DFT results

| compound | system | theory | remark | Ea relative to separately adsorbed reactants [eV] |
|---|---|---|---|---|
| reaction HfCp2* + H* → Hf(Cp)* + CpH* on Hf/N-terminated HfN(100) | - | optB88-vdW//rev-vdW-DF2 | the same calculation in rev-vdW-DF2 missed its lab check; only an estimate, as no saddle converged | 2.83 |
| cod(ads) + O(ads) → cyclo[CH2CH2CHCHCH2CHCHCH](ads) + OH(ads) on Rh(100) | cod: 1,5-cyclooctadiene | optB88-vdW//rev-vdW-DF2 | the same calculation in rev-vdW-DF2 missed its lab check; a lower path, on which other bonds change too, may exist | 1.18 |
| the reaction IrF6* + B* → IrF5* + BF* on Ir(111) precovered with 21.3 B per nm² | 1.03 nm² cell | r2SCAN+rVV10//rev-vdW-DF2 | the same calculation in rev-vdW-DF2 missed its lab check on clean surfaces' barriers; the surface itself rearranges; an adsorbed state may be short-lived; the search may have missed a lower arrangement of the layer; the barrier may be too low, as DFT didn't follow the whole path; only an estimate, as no saddle converged | 1.22 |
| reaction Ru(cymene)(chd)* + O* → Ru(chd)* + cyclo[C(CH(CH3)2)CHCHC(CH3)(O)CHCH]* on Ru(10-15) precovered with 5.9 O per nm² | 1.69 nm² cell, chd: 1,3-cyclohexadiene, cymene: p-cymene | optB88-vdW//rev-vdW-DF2 | the same calculation in rev-vdW-DF2 missed its lab check on clean surfaces' barriers; the layer rearranges into a higher form than its reference, and a lower one may exist; an adsorbate's ring lies on the surface, and has nearly left its metal; an adsorbed state may be short-lived; it may split as it lands; the search may have missed a lower arrangement of the layer; an earlier saddle may be higher | 1.94 |